Simulation summary

compound & symmetry & case & method & remark & result \\
\hline
SrLa$_3$Ti$_4$O$_{12}$ & Pmm2 & neutral La vacancy (site 1 of 3), cell size N$_{atoms}$ = 40 & HISS & - & density of states within about 0.4 eV of the Fermi energy 0.225 states/eV per atom \\
Pt$_5$AlSi & P4/mmm & Cd-for-Al substitution, substitution level 1/4 & r²SCAN+SOC & - & density of states within about 0.4 eV of the Fermi energy 0.467 states/eV per atom \\
AlB2-type TaB$_2$ & P6/mmm & - & vdW-DF3-opt2 & - & density of states within about 0.4 eV of the Fermi energy 0.325 states/eV per atom \\
TiTa$_2$Sb & P4$_2$/mmc & - & MS-PBEl & - & density of states within about 0.4 eV of the Fermi energy 0.982 states/eV per atom \\
MgCuSi & P31m & neutral Mg-on-Si antisite (next to 3 Cu and 6 Mg), 27-atom cell & LAK & - & density of states within about 0.4 eV of the Fermi energy 0.335 states/eV per atom \\
Pt$_{12}$PdIn$_3$ & P4/mmm & Cd-for-In substitution (site 1 of 2), substitution level 1/6 & LDA & - & density of states within about 0.4 eV of the Fermi energy 0.870 states/eV per atom \\
Zr$_3$Co$_8$Zn & Cm & neutral antisite Co on the Zr sublattice (next to 12 Co and 4 Zr), cell size N$_{atoms}$ = 36 & r²SCAN+rVV10 & - & density of states within about 0.4 eV of the Fermi energy 0.865 states/eV per atom; spin polarization ratio near the Fermi energy -42.84 %; net spin magnetic moment per cell 32.5 Bohr magnetons; largest on-site spin moment 1.795 Bohr magnetons \\
Rh2PtIn & P4/mmm & - & HSE06 & - & density of states within about 0.4 eV of the Fermi energy 0.541 states/eV per atom \\
Mg$_2$RuPt$_9$ & P4/mmm & Pd-for-Ru substitution, substitution level 1/4 & r²SCAN+SOC & - & density of states within about 0.4 eV of the Fermi energy 0.881 states/eV per atom \\
Pd$_2$In$_3$ & P-3m1 & Be-for-Pd substitution, substitution level 1/18 & mBEEF & - & density of states within about 0.4 eV of the Fermi energy 0.241 states/eV per atom \\
Au$_2$CuSn & R3m & Zn-for-Au substitution (11-fold site), 6.25% Zn doping & r²SCAN+SOC & - & density of states within about 0.4 eV of the Fermi energy 0.319 states/eV per atom \\
Ni$_3$AgIn$_2$ & P-6m2 & Zn-for-In substitution (6-fold site), substitution level 1/12 & BLYP & - & density of states within about 0.4 eV of the Fermi energy 0.766 states/eV per atom \\
Si$_6$C$_5$Ge & P-4m2 & neutral antisite C on the Si sublattice (site 1 of 3), cell size N$_{atoms}$ = 48 & rSCAN & doubtful: the cells may differ in a second way, such as a distortion that only some of them made, so their differences needn't come from the stated change & density of states within about 0.4 eV of the Fermi energy 0.085 states/eV per atom \\
Y$_5$Ir$_2$In$_4$ & Pbam & neutral antisite In on the Ir sublattice, cell size N$_{atoms}$ = 44 & HSE06 & - & density of states within about 0.4 eV of the Fermi energy 0.421 states/eV per atom \\
Ru$_9$Zn$_7$Sb$_8$ & Fm-3m & In-for-Zn substitution (8-fold site), substitution level 1/7 & HSE06 & - & density of states within about 0.4 eV of the Fermi energy 0.275 states/eV per atom \\
CrB-type ScSi & - & W-for-Sc substitution, substitution level 1/14 & r²SCAN+SOC & - & density of states within about 0.4 eV of the Fermi energy 0.480 states/eV per atom \\
MnFe$_2$Ni$_2$ & P4/mmm & Cr-for-Fe substitution (next to 4 Fe, 4 Mn and 4 Ni), 12.5% Cr doping & LDA & doubtful & density of states within about 0.4 eV of the Fermi energy 1.382 states/eV per atom; spin polarization ratio near the Fermi energy -11.87 %; net spin magnetic moment per cell 29.76 Bohr magnetons; largest on-site spin moment 2.709 Bohr magnetons \\
SrPtCuZn & R3m & neutral Sr interstitial, 32-atom cell & r2SCAN & - & density of states within about 0.4 eV of the Fermi energy 0.367 states/eV per atom \\
Ca$_2$Ir$_3$AuGe$_4$ & P-4m2 & - & PBEsol & - & density of states within about 0.4 eV of the Fermi energy 0.550 states/eV per atom \\
Sc$_3$RhIn$_3$Sn$_2$ & P31m & - & r2SCAN & - & density of states within about 0.4 eV of the Fermi energy 0.437 states/eV per atom \\
NiZnGa & P4$_2$/mmc & - & LDA & - & density of states within about 0.4 eV of the Fermi energy 0.378 states/eV per atom \\
Cu$_2$ZnAsS$_4$ & I-42m & P-for-S substitution, substitution level 1/16 & r²SCAN+SOC & - & density of states within about 0.4 eV of the Fermi energy 0.277 states/eV per atom \\
CaLaRh$_2$ & P4/mmm & neutral antisite Rh on the La sublattice, cell size N$_{atoms}$ = 32 & vdW-DF-cx & - & density of states within about 0.4 eV of the Fermi energy 0.601 states/eV per atom \\
Rh$_3$Ni$_3$Cu$_2$Al$_8$ & P4/mmm & neutral antisite Rh on the Al sublattice (14-fold site), cell size N$_{atoms}$ = 32 & vdW-DF2 & - & density of states within about 0.4 eV of the Fermi energy 0.427 states/eV per atom \\